Computed values

crystal & symmetry & system & method & result \\
\hline
Cd$_2$MgS$_2$Se & I$\bar{4}$m2 & - & GGA-PBEsol & hole eff. mass (directional harmonic avg.) 0.361 m_0 \\
CuAuCa$_2$P$_2$ & P$\bar{6}$m2 & -1% biaxial strain parallel to (10$\bar{1}$0) & LAK & electronic density of states near the Fermi level (within about 0.2 eV) 0.146 states/eV per atom \\